compound; system; functional; remark; result
[Cu(OH)₃(H₂O)]⁻ dissolved in water; square planar, doublet; B3LYP-D4/C-PCM with no outer waters; -; "shortest distance from Cu to a coordinated hydroxide oxygen 1.918 Å; Cu–OH bond length (max) 1.943 Å; distance between copper and the coordinated water oxygen 2.138 Å"
amorphous InGaZnO4 (cooled at 3 K/ps); "O atom (bonded to 1 In and 2 Ga; 2.71 Å from the defect) at interstitial H (charge -1; as a hydroxyl; nearest metals Ga at 2.2 Å, In at 2.5 Å, Zn at 2.6 Å, Ga at 2.7 Å and Ga at 2.8 Å)"; HSE06 on r2SCAN geometries; "such values missed their lab check; a learned potential made the glass; it may ionize in a larger cell; metals trap two of the electrons, and in HSE06 such forms are almost never as stable as charge +1; includes a lasting rearrangement of the glass"; C_Q (e²qQ/h) of ¹⁷O 6.45 MHz
SnO2 (P42/mnm) with W on 4.17% of the Sn sites (1.1×10²¹ cm⁻³); periodic array of neutral dopants, at the undoped r2SCAN lattice, no spin-orbit coupling; r²SCAN; "not checked against measurements; dopant states pin the Fermi level, so the carrier count is an estimate"; "magnetic moment per impurity atom 1.25 Bohr magnetons; W local moment 0.95 Bohr magnetons; magnetic moment on the atoms neighboring W -0.04 Bohr magnetons"
α-In₂Se₃ homobilayer in the AcBbA BcCaB configuration with both tetrahedrally coordinated sides at the interface; layers pressed together at 4 GPa, registry given from bottom to top, anions as capital letters; HSE06 on r2SCAN+rVV10 geometries; "not checked against measurements; a layer's own planes slip at some shifts, so it may keep its form only by symmetry"; "Ev relative to the top-surface vacuum level (maximum at k = 0.33 × ΓM from Γ) -7.030 eV; layer-projected weight of the valence band maximum (VBM) on layer 1 from the bottom 42 %; layer-projected weight of the valence band maximum (VBM) on layer 2 from the bottom 57 %; Γ-point CB edge position vs. top vacuum level -5.729 eV; CBM weight on layer 1 from the bottom 46 %; CBM weight on layer 2 from the bottom 54 %"